DFT results

(110) SiSe₂ surface (No. 122), 10.6-Å-thick slab by r2SCAN meta-GGA (remark: doubtful: it includes the strain energy of another functional's geometry) => surface energy 0.52 J/m2
(110) B2 FeRh surface, 12.8-Å-thick slab by MACE-MPA-0 (machine-learned potential) => surface energy 1.89 J/m2
(001) anatase HfO₂ surface, 7.8-Å-thick slab by r2SCAN meta-GGA (remark: doubtful: it includes the strain energy of another functional's geometry) => surface energy 1.45 J/m2
BiSb (R3m), (11-20) surface, 13.3 Å film by DFT (PBE) (remark: doubtful: it includes the strain energy of another functional's geometry) => surface energy 0.29 J/m2
(112̄0) LiNbO3-type ZnSnO₃ surface, 5.4-Å-thick slab by PET-MAD-S 1.6 (machine-learned potential) => surface energy 1.46 J/m2
HfTi4N5 (Immm), (001) surface, 15.1 Å film by DFT (PBEsol) => surface energy 2.97 J/m2
(010) IrAgTe₄ surface (No. 14), 9.9-Å-thick slab by DFT-LDA (remark: doubtful: it includes the strain energy of another functional's geometry) => surface energy 0.72 J/m2
(010) Ta₃CN₂ surface (No. 40), 13.5-Å-thick slab by PET-OMat-S (machine-learned potential) => surface energy 3.01 J/m2
MgHgZn3S5 (R3m), (11-20) surface, 7.8 Å film by DFT (PBEsol) => surface energy 0.42 J/m2
TiMoSi2 (Pmn21), (100) surface, 7.9 Å film by SevenNet-l3i5 (machine-learned potential) => surface energy 1.58 J/m2
strontianite (SrCO₃) (No. 62), (001)-oriented surface, 16.8-Å-thick slab by DFT (PBEsol) => surface energy 0.63 J/m2
Au2CuSn3 (P-3m1), (10-10) surface, 3.7 Å film by r2SCAN meta-GGA (remark: doubtful: it includes the strain energy of another functional's geometry) => surface energy 0.59 J/m2
(112̄0) CuInPI surface (No. 160), 6.2-Å-thick slab by DFT (PBEsol) (remark: doubtful: it includes the strain energy of another functional's geometry) => surface energy 0.50 J/m2
(101̄1) Cu₄Al surface (No. 166), 9.0-Å-thick slab by SevenNet-0 (machine-learned potential) => surface energy 1.21 J/m2
(112̄0) In₂Ga₃PAs₄ surface (No. 160), 6.1-Å-thick slab by r2SCAN meta-GGA => surface energy 0.69 J/m2
CrSb2 (Pnnm), (010) surface, 10.3 Å film by DFT (PBE) (remark: not the ground state) => surface energy 0.78 J/m2
(010) AgAl₃ surface (No. 166), 7.2-Å-thick slab by EAM (force field) => surface energy 1.08 J/m2
LuNi2B2C (I4/mmm), (100) surface, 3.4 Å film by r2SCAN meta-GGA (remark: doubtful: it includes the strain energy of another functional's geometry) => surface energy 2.40 J/m2
(001) HfTiO₄ surface (No. 12), 14.4-Å-thick slab by MACE-MPA-0 (machine-learned potential) => surface energy 1.60 J/m2
(110) fcc Hf surface, 14.0-Å-thick slab by rSCAN (remark: doubtful: it includes the strain energy of another functional's geometry) => surface energy 1.84 J/m2
(110) MnAu₂ surface (No. 139), 7.1-Å-thick slab by SevenNet-l3i5 (machine-learned potential) => surface energy 0.71 J/m2
InAlP2 (Pmn21), (100) surface, 8.0 Å film by DFT (PBE) (remark: doubtful: it includes the strain energy of another functional's geometry) => surface energy 0.61 J/m2
(0001) Mn₃Pt surface (No. 194), 7.9-Å-thick slab by r2SCAN meta-GGA (remark: doubtful) => surface energy 2.73 J/m2
InGa4Sb5 (R3m), (11-20) surface, 4.5 Å film by DFT (PBEsol) (remark: doubtful: it includes the strain energy of another functional's geometry) => surface energy 0.44 J/m2